Computed values

According to OrbMol (a learned potential, on PBE0 structures), molecular HF(H₃C)Si-OH has a silicon–oxygen bond energy of 5.778 eV and an energy of reaction with the CF radical of -2.183 eV.
At the CCSD(T) at the basis limit level, molecular (HO)₃Si-OSiH₃ shows a silicon–oxygen bond energy of 6.300 eV, an energy of reaction with atomic F of -0.891 eV and an energy of reaction with the CF radical of -1.767 eV.
At the OrbMol (a learned potential, on PBE0 structures) level, molecular HF₂Si-OCH₃ shows a silicon–oxygen bond energy of 5.306 eV and an energy of reaction with atomic F of -1.487 eV.
According to MP2 (Psi4, basis: jun-cc-pV(Q+d)Z), F2(H3C)Si-OSiF3 has a silicon–oxygen bond energy of 6.870 eV and an energy of reaction with the CF radical of -1.240 eV.
According to CCSD(T) at the basis limit, molecular H₂(H₃SiO)Si-OH has a silicon–oxygen bond energy of 5.720 eV and an energy of reaction with the CF radical of -2.237 eV.
According to CCSD(T) at the basis limit, HF2Si-OSiF3 has a silicon–oxygen bond energy of 6.590 eV, an energy of reaction with atomic F of -0.569 eV and an energy of reaction with the CF radical of -1.014 eV.
At the CCSD(T) at the basis limit level, H(H3C)2Si-OSiF3 shows a silicon–oxygen bond energy of 6.322 eV and an energy of reaction with atomic F of -0.542 eV.
At the OrbMol (a learned potential, on PBE0 structures) level, (HO)2(H3C)Si-OSiH3 shows a silicon–oxygen bond energy of 6.060 eV and an energy of reaction with the CF radical of -1.655 eV.
At the ωB97M-V (Psi4) level, molecular H₂(HO)Si-OH shows a silicon–oxygen bond energy of 5.632 eV and an energy of reaction with atomic F of -1.175 eV.
According to CCSD(T) at the basis limit, molecular F₃Si-OCH₃ has a silicon–oxygen bond energy of 5.572 eV, an energy of reaction with atomic F of -1.609 eV and an energy of reaction with the CF radical of -3.249 eV.